First-principles data

When Pb$_2$Rh$_2$O$_5$ (P4/mmm) is calculated with GGA-PBEsol, the density is 9.596 g/cm3, the mean nearest-neighbor separation is 2.135 Å, the lattice parameter a is 5.539 Å, the unit-cell edge length c is 3.949 Å and the average first-shell bond length around the Rh site is 1.962 Å. When HfVNb2Si8 (Imm2) is calculated with GGA-PBEsol, the density is 6.050 g/cm3, the mean nearest-neighbor separation is 2.502 Å, the lattice parameter a is 3.540 Å, the lattice parameter b is 7.140 Å, the unit-cell edge length c is 13.89 Å and the ⟨d⟩ from the V site to its 10 NNs is 2.639 Å. We ran GGA-PBEsol on Al5Ga2N7 (R3m) and found that its density is 4.114 g/cm3, its mean nearest-neighbor separation is 1.899 Å, its lattice parameter a is 3.120 Å, its unit-cell edge length c is 53.49 Å and its ⟨d⟩ from the Al site to its 4 NNs is 1.901 Å. Measurements on Au (Fm-3m) find a density of 19.32 g/cm³ (cast) and a = 4.079 Å (fcc, 298 K, X-ray diffraction). We ran GGA-PBE on face-centered cubic Au and found that its density is 18.21 g/cm3, its mean nearest-neighbor separation is 2.939 Å, its lattice parameter a is 4.157 Å and its ⟨d⟩ from the Au site to its 12 NNs is 2.939 Å. We ran GGA-PBEsol on As2TaNb3Ge4Sb2 (I4mm) and found that its density is 8.947 g/cm3, its mean nearest-neighbor separation is 2.692 Å, its lattice parameter a is 5.123 Å, its unit-cell edge length c is 16.17 Å and its ⟨d⟩ from the As site to its 17 NNs is 3.258 Å. We ran r²SCAN on AlCo$_6$P$_4$ (P$\bar{6}$m2) and found that its density is 6.939 g/cm3, its mean nearest-neighbor separation is 2.242 Å, its lattice parameter a is 6.560 Å, its unit-cell edge length c is 3.239 Å and its ⟨d⟩ from the Al site to its 12 NNs is 2.691 Å. As measured, Mn3AlC (Pm-3m) has a = 3.856 Å (cubic antiperovskite). When Mn$_3$AlC (Pm$\bar{3}$m) is calculated with GGA-PBEsol, the density is 6.368 g/cm3, the mean nearest-neighbor separation is 2.036 Å, the lattice parameter a is 3.760 Å and the ⟨d⟩ from the Mn site to its 2 NNs is 1.880 Å. We ran GGA-PBE on NbZrCrN3 (P3m1) and found that its density is 7.293 g/cm3, its mean nearest-neighbor separation is 2.163 Å, its lattice parameter a is 3.134 Å, its unit-cell edge length c is 14.89 Å and its ⟨d⟩ from the Nb site to its 6 NNs is 2.219 Å. When ZrCoAs (P-42m) is calculated with GGA-PBE, the density is 7.186 g/cm3, the mean nearest-neighbor separation is 2.552 Å, the lattice parameter a is 6.031 Å and the unit-cell edge length c is 5.720 Å. When unstrained SnSe (Pnma) is measured, the density is 6.18 g/cm³ (theoretical (fully dense) density). When rock-salt SnSe (+2.4% biaxial strain in the (110) plane) is calculated with GGA-PBE, the density is 5.728 g/cm3, the mean nearest-neighbor separation is 3.041 Å, the minimum first-shell distance around Sn is 3.041 Å, the longest Sn bond length in the first coordination shell is 3.101 Å and the ε$_⊥$ (normal to the (110) plane) is -1.649 %. When Pb$_4$ZnS$_2$Te$_3$ (Cm) is calculated with GGA-PBE, the density is 6.796 g/cm3, the mean nearest-neighbor separation is 2.864 Å, the lattice parameter a is 7.508 Å, the lattice parameter b is 4.421 Å, the unit-cell edge length c is 19.80 Å and the angle β between the conventional lattice vectors a and c is 94.23 °. When WO2Cl (P4/mmm) is calculated with LDA, the density is 6.155 g/cm3, the mean nearest-neighbor separation is 2.010 Å, the lattice parameter a is 3.771 Å, the unit-cell edge length c is 4.768 Å and the ⟨d⟩ from the Cl site to its 2 NNs is 2.384 Å. When GeSiP$_2$ (P3m1) is calculated with PBE+D3(BJ), the density is 2.967 g/cm3, the mean nearest-neighbor separation is 2.294 Å, the lattice parameter a is 3.567 Å, the unit-cell edge length c is 8.262 Å and the average first-shell bond length around the P site is 2.274 Å. When Cu$_2$MgMn$_3$O$_8$ (R$\bar{3}$m) is calculated with GGA-PBE, the density is 5.101 g/cm3, the mean nearest-neighbor separation is 1.956 Å, the lattice parameter a is 5.842 Å, the unit-cell edge length c is 14.68 Å and the ⟨d⟩ from the Cu site to its 3 NNs is 1.996 Å. When GeBiSbS4 (I-4m2) is calculated with GGA-PBE, the density is 5.197 g/cm3, the mean nearest-neighbor separation is 2.757 Å, the lattice parameter a is 5.569 Å, the unit-cell edge length c is 10.96 Å and the average first-shell bond length around the S site is 2.776 Å. When HgSe (cubic, F-43m) is measured, the density is 8.21 g/cm³ (298 K). We ran PBE+D3(BJ) on cinnabar-type HgSe (P3$_2$21) and found that its density is 8.959 g/cm3, its mean nearest-neighbor separation is 2.552 Å, its lattice parameter a is 4.286 Å, its unit-cell edge length c is 9.770 Å and its ⟨d⟩ from the Se site to its 2 NNs is 2.552 Å.